DFT results

We ran PBEsol on CdPb5Se3Te3 (space group P3m1, No. 156) (remark: without LO-TO splitting) and found that its highest Γ-point phonon frequency is 139 cm⁻¹. When RuPtO4 (space group Cmmm, No. 65) ((001) in-plane biaxial strain of +2.4%) is calculated with SevenNet-0 (machine-learned potential) (remark: without LO-TO splitting), the highest Γ-point phonon frequency is 599 cm⁻¹.